Calculated properties

- pristine W(110), reaction [C5H7O2]* + Mo(CO)6 → [C5H7O2]Mo(CO)5* + CO at a full inhibitor layer of acetylacetone (enol) (bound by Hacac → C5H7O2* + ½ H2; 2.7 per nm²), 1.48 nm² cell, gas at 10 Pa: transition-state theory on optB88-vdW//r2SCAN+rVV10 (remark: not checked against measurements; with estimated vibrations) log10 of the first-order rate constant for reaction of the adsorbed species, in s⁻¹, at 250 °C -8.0
- model SiOCH: methylated a-SiO2, 2.8 Si-CH3 nm⁻², 1.4 OH nm⁻², reaction C-H* + RuO4 → C-(RuO4·H)* at a full inhibitor layer of butyltrihydroxysilane (bound by Si(nBu)(OH)3 → SiC4H11O3* + H*; 2.8 per nm²), 1.45 nm² cell, gas at 10 Pa: transition-state theory on optB88-vdW//r2SCAN+rVV10 (remark: not checked against measurements; an unconfirmed saddle; one patch of a glass that a learned potential made; the slab may have a lower form; with estimated vibrations) log10 of the first-order rate constant for reaction of the adsorbed species, in s⁻¹, at 250 °C -2.5
- pristine Ru(0001), reaction RuCp2 → C10H9Ru* + H* (by C-H scission; RuCp2 = bis(cyclopentadienyl)ruthenium) at a full inhibitor layer of (dimethylamino)trimethylsilane (bound by SiMe3(NMe2) → SiC5H14N* + ½ H2; 1.9 per nm²), 1.57 nm² cell, gas at 10 Pa: transition-state theory on rev-vdW-DF2//r2SCAN+rVV10 (remark: not checked against measurements; an unconfirmed saddle; the inhibitors move aside, over an unknown barrier; with estimated vibrations) log10 of the first-order rate constant for reaction of the adsorbed species, in s⁻¹, at 250 °C 10.3, log10 of the rate constant of the reverse reaction in s⁻¹ at 250 °C 5.4, lg of the reactive collision probability at the surface at 250 °C -2.5
- a-HfO2 (6.7 OH/nm²), reaction [C6H5S]* + Hf(NMe2)4 → NMe2* + [C6H5S]Hf(NMe2)3 (Hf(NMe2)4 = tetrakis(dimethylamido)hafnium) at a full inhibitor layer of benzenethiol (bound by PhSH + OH* → C6H5S* + H2O; 4.2 per nm²), 1.19 nm² cell, gas at 10 Pa: transition-state theory on optB88-vdW//r2SCAN+rVV10 (remark: not checked against measurements; from a constrained structure, not a true saddle; one patch of a glass that a learned potential made; with estimated vibrations) log10 of the first-order rate constant for reaction of the adsorbed species, in s⁻¹, at 250 °C -16.5
- a-Al2O3 (7.2 OH/nm²), reaction O-H* + Ru(EtCp)2 → O-Ru(EtCp)* + EtCpH (Ru(EtCp)2 = bis(ethylcyclopentadienyl)ruthenium) at a full inhibitor layer of aniline (bound by aniline + OH* → C6H6N* + H2O; 4.5 per nm²), less one molecule per cell,, 1.11 nm² cell, gas at 10 Pa: transition-state theory on HSE06-D3(BJ)//r2SCAN+rVV10 (remark: not checked against measurements; a surface atom is drawn up, over an unknown barrier; crowded by its periodic images; from a constrained structure, not a true saddle; one patch of a glass that a learned potential made; the slab has a lower form; with estimated vibrations) log10 of the first-order rate constant for reaction of the adsorbed species, in s⁻¹, at 250 °C -36.4
- pristine Cu(111), reaction HfCp(NMe2)3 → Hf(C5H5)(NMe2)2* + NMe2* (HfCp(NMe2)3 = (cyclopentadienyl)tris(dimethylamido)hafnium) at a full inhibitor layer of 1-octanethiol (bound by OctSH → C8H17S* + ½ H2; 6.1 per nm²), less one molecule per cell,, 1.48 nm² cell, gas at 10 Pa: transition-state theory on rev-vdW-DF2//r2SCAN+rVV10 (remark: not checked against measurements; a lower path may exist; a surface atom is drawn up, over an unknown barrier; an inhibitor lifts off the surface, over an unknown barrier; from a constrained structure, not a true saddle; includes a rearrangement of the surface; the inhibitors move aside, over an unknown barrier; with estimated vibrations) log10 of the first-order rate constant for reaction of the adsorbed species, in s⁻¹, at 250 °C -58.9
- a-Si3N4 with 4.3 NH2/nm² and 4.3 NH/nm², reaction BuSH → SBu* + H* (by S-H scission, opening one of the surface's Si-N bonds; BuSH = butanethiol), 1.16 nm² cell, gas at 10 Pa: transition-state theory on rev-vdW-DF2//r2SCAN+rVV10 (remark: this method missed its lab check on sticking probabilities; its edge-sharing tetrahedra may be unusually reactive; one patch of a glass that a learned potential made; the slab has a lower form; with estimated vibrations) log10 of the first-order rate constant for reaction of the adsorbed species, in s⁻¹, at 250 °C 4.5
- a-MoO3 surface (4.1 OH nm⁻²) representing the native oxide of molybdenum, reaction O-[C6H11]* + MoO2Cl2 → O-MoOCl2(O[C6H11])* at a full inhibitor layer of 3-hexyne (bound by hexyne + H* → C6H11*; 2.7 per nm²), 1.46 nm² cell, gas at 10 Pa: transition-state theory on HSE06-D3(BJ)//r2SCAN+rVV10 (remark: not checked against measurements; one patch of a glass that a learned potential made; with estimated vibrations) log10 of the first-order rate constant for reaction of the adsorbed species, in s⁻¹, at 400 °C 3.7